Calculated properties

Calculations on the etch step (*N)2(*NH)Si(NH2) + HF(g) + H2O(g) → (*N)(*NH)SiF(NH2) + *NH + H2O(g) (HF breaking the Si-N back bond (to *N), with H2O as the proton's relay) on β-Si3N4(0001) surface with 6.0 NH2 and 6.0 NH groups per nm² (1.50 nm² cell) with ωB97M-V//r²SCAN+rVV10 (remark: not checked against measurements; a better way to the gas may need less) yield a product desorption energy of 0.52 eV.
With rev-vdW-DF2//r²SCAN+rVV10, we obtain for the etch step (*NH)(*O)SiF2 + HF(g) + HF(g) → (*NH)SiF3 + *OH + HF(g) (HF breaking the Si-O back bond, with a second HF as the proton's relay; once the site has reacted with 1 HF) on a-Si2N2O slab carrying 1.7 NH2, 3.4 OH and 3.4 NH per nm² of surface (at the Si that starts bonded to F at 1.58, F at 1.60, O at 1.62 and N at 1.68 Å, whose 1.62 Å bond breaks, 1.18 nm² cell) (remark: not checked against measurements; a better way to the gas may need less; its edge-sharing tetrahedra may be unusually reactive; one patch of a glass that a learned potential made; one site of one small amorphous model; the surface is metastable, as it has a lower form) a desorption energy of the gas-phase product of 0.65 eV.
With HSE06-D3(BJ)//r²SCAN+rVV10 with a ωB97M-V cluster correction, we obtain for the etch step (*O)3Si(CH3) + HF(g) + H2O(g) → (*O)2SiF(CH3) + *OH + H2O(g) (HF breaking the Si-O back bond, with H2O as the proton's relay) on α-cristobalite SiO2(101) with 4.9 Si-CH3 per nm² (1.63 nm² cell) (remark: not checked against measurements; a better way to the gas may need less) a desorption energy of the gas-phase product of 0.16 eV.
With rev-vdW-DF2//r²SCAN+rVV10, we obtain for the etch step (*Si)2(*SiF)SiF → the surface without it + SiF2(g) (SiF2 leaving, with its neighbour's F; doped with As; As in place of a subsurface Si, two bonds from the site) on Si(100)(2×1) with two F atoms per dimer (one on each Si) (1.18 nm² cell) (remark: r2SCAN+rVV10 missed its lab check on desorption; for the first to leave a perfect terrace; for very heavy doping, and the dopant's effect is uncertain by about 0.1 eV) a desorption energy of the gas-phase product of 0.46 eV.
Calculations on the etch step *AlF2 + *O + HF(g) + H2O(g) → *AlF2-F + *O-H + H2O(g) (HF splitting its H-F bond over AlF2 and O, with H2O as the proton's relay) on fluorinated α-Al2O3(0001) with 5.1 terminal F and 5.1 μ-F per nm² (1.37 nm² cell) with HSE06-D3(BJ)//r²SCAN+rVV10 (remark: not checked against measurements; a better way to the gas may need less; other bonds change too; the product isn't quite the equation's) yield a desorption energy of the gas-phase product of 1.10 eV.
Calculations on the ligand transfer Cl* + HCOOH → HCOO* + HCl, which hands HCOO to a top Hf atom (originally bonded to 4 O and 3 Cl) on m-HfO2(-111) chlorinated to 9.2 Cl per nm² (1.31 nm² cell) with RPBE//r²SCAN+rVV10 (remark: not checked against measurements; a far lower form of the product probably exists; includes a rearrangement after desorption; includes the strain of a crowded layer; the product has a lower form) yield a product desorption energy of -0.11 eV.
Calculations on the etch step *NH2 + *NH → *N + NH3(g) (NH3 forming from NH2 and a neighbouring NH; once the site has reacted with 3 HCl) on bare cubic TaN(100), distorted (1.54 nm² cell) with RPBE//r²SCAN+rVV10 (remark: not checked against measurements; a better way to the gas may need less; its electronic state is in doubt; other bonds change too; the ideal slab's distortion is peculiar to this cell; the reference surface relaxed to a lower form) yield a product desorption energy of 1.23 eV.
Calculations on the etch step *Zn + *SH + HCl(g) → *Zn-Cl + H2S(g) (HCl turning SH into H2S; once the site has reacted with 1 HCl) on clean zincblende ZnS(110) (1.22 nm² cell) with ωB97M-V//r²SCAN+rVV10 (remark: not checked against measurements; a better way to the gas may need less; the product is barely a minimum) yield a product desorption energy of 0.04 eV.
Calculations on the ligand transfer F* + BBr3 → Br* + BFBr2, which hands Br to a top Zr atom (originally bonded to 5 F and 3 O) on fluorine-terminated m-ZrO2(-111) with a F surface density of 18.0 nm⁻² (1.33 nm² cell) with ωB97M-V//r²SCAN+rVV10 (remark: not checked against measurements; includes a rearrangement after desorption; the starting site has a lower form; the surface is metastable, as it has a lower form) yield a product desorption energy of -0.02 eV.
Calculations on the etch step *RuF3 + *F → RuF4(g) (the Ru is an adatom, and takes F from the terrace) on RuAl(110) with 9.0 F per nm² on its terrace (1.00 nm² cell) with RPBE//r²SCAN+rVV10 (remark: not checked against measurements; includes a rearrangement of the surface; its electronic state is in doubt; other bonds change too; r2SCAN+rVV10's magnetism here may be an artefact; the open-shell product is less sure) yield a product desorption energy of 2.22 eV.
With ωB97M-V//r²SCAN+rVV10, we obtain for the ligand transfer Cl* + SiI(CH3)3 → I* + SiCl(CH3)3, which hands I to a top Mg atom (originally bonded to 5 Cl) on (10-14) surface of MgCl2 (1.56 nm² cell) (remark: not checked against measurements; includes a rearrangement after desorption) a product desorption energy of 0.07 eV.
Calculations on the reaction NH3(g) + CH3* → NH2* + CH4(g) (exchange with a surface group; the molecule's H atom bonds to the surface group's C atom, and the rest of the molecule stays on the surface) at a surface Ga atom on otherwise clean GaN(10-10), strained by +1.5% in its plane (a neighbouring N bears H, 1.35 nm² cell) with rev-vdW-DF2//r²SCAN+rVV10 (remark: not checked against measurements; includes a rearrangement after desorption) yield a desorption energy of the gaseous product of -0.25 eV.
Calculations on the reaction C2H5* → H* + C2H4(g) (β-hydride elimination; the group's β H atom goes to a surface As atom that is three or more bonds from its site) at two bonded surface atoms (In-C2H5 and bare As) on otherwise clean InAs(110) (1.57 nm² cell) with r²SCAN+rVV10 (remark: not checked against measurements) yield a desorption energy of the gaseous product of 0.53 eV.
With RPBE//r²SCAN+rVV10, we obtain for the reaction NH3(g) + C2H5* → NH2* + C2H6(g) (exchange with a surface group; the molecule's H atom bonds to the surface group's C atom, and the rest of the molecule stays on the surface) at a surface In atom on otherwise uncovered (10-10) surface of InN (a neighbouring N bears H, 1.61 nm² cell) (remark: not checked against measurements; includes a rearrangement after desorption) a desorption energy of the gaseous product of -0.77 eV.
With rev-vdW-DF2//r²SCAN+rVV10, we obtain for the etch step *Ir + *OH + HBr(g) → *Ir-Br + H2O(g) (HBr turning OH into H2O; once the site has reacted with 1 HBr) on bare IrO2(110) (1.20 nm² cell) (remark: not checked against measurements; a better way to the gas may need less) a product desorption energy of 2.22 eV.
Calculations on the ligand transfer F* + MoO2Cl2 → Cl* + MoO2FCl, which hands Cl to a top Zn atom (originally bonded to 4 F and 1 O) on fluorinated wz-ZnO(10-10), 11.9 F nm⁻² (1.34 nm² cell) with rev-vdW-DF2//r²SCAN+rVV10 (remark: not checked against measurements; includes a rearrangement after desorption; other bonds change too; the surface is metastable, as it has a lower form) yield a product desorption energy of -0.26 eV.
Calculations on the etch step *AlF + *N + HF(g) + H2O(g) → *AlF-F + *N-H + H2O(g), where F is shared with Al (HF splitting its H-F bond over AlF and N, with H2O as the proton's relay) on AlN(10-10) with all outermost Al and N atoms singly capped by F and H respectively (0.93 nm² cell) with RPBE//r²SCAN+rVV10 (remark: not checked against measurements; a better way to the gas may need less) yield a desorption energy of the gas-phase product of 0.13 eV.
Calculations on the etch step *Ga + *AsH2 + HF(g) → *Ga-F + AsH3(g) (HF turning AsH2 into AsH3, with its F going to Ga; once the site has reacted with 2 HF) on unpassivated In0.5Ga0.5As(110) surface (1.46 nm² cell) with HSE06-D3(BJ)//r²SCAN+rVV10 (remark: not checked against measurements; a better way to the gas may need less; the alloy is an ordered stand-in) yield a desorption energy of the gas-phase product of 1.03 eV.
Calculations on the etch step *RuO2F + *F → RuO2F2(g) (the Ru is an adatom, and takes F from the terrace) on Ru(10-10) with a terrace F coverage of 1.1 nm⁻² (0.92 nm² cell) with RPBE//r²SCAN+rVV10 (remark: not checked against measurements; its electronic state is in doubt; r2SCAN+rVV10's magnetism here may be an artefact) yield a product desorption energy of 3.73 eV and a negative of the adsorption energy of the gaseous product in its most stable adsorbed form found of 4.68 eV.
With r²SCAN+rVV10, we obtain for the ligand transfer Cl* + BBr3 → Br* + BClBr2, which hands Br to a top Cu atom (originally bonded to 3 Cl) on CuCl(110) (1.60 nm² cell) (remark: not checked against measurements; includes a rearrangement after desorption; the ligand ends on another atom; the whole slab distorted, so it may not be the real surface) a product desorption energy of 0.02 eV.
With RPBE//r²SCAN+rVV10, we obtain for the reaction NH3(g) + CH3* → NH2* + CH4(g) (exchange with a surface group; the molecule's H atom bonds to the surface group's C atom, and the rest of the molecule stays on the surface) at a surface Ga atom on otherwise clean GaN(10-10) slab with a single Al atom in the nearest like top site that has no bond to the site (a neighbouring N bears H, 1.32 nm² cell) (remark: not checked against measurements; includes a rearrangement after desorption) a desorption energy of the gaseous product of -0.59 eV.
With RPBE//r²SCAN+rVV10, we obtain for the etch step (*Ge)GeF3 + Br(g) → *Ge• + GeBrF3(g) (Br• breaking the last Ge-Ge back bond; once the site has reacted with 2 F2) on Ge(110) covered by 1 ML F (one per top Ge atom) (1.36 nm² cell) (remark: not checked against measurements; other bonds change too) a product desorption energy of -0.52 eV.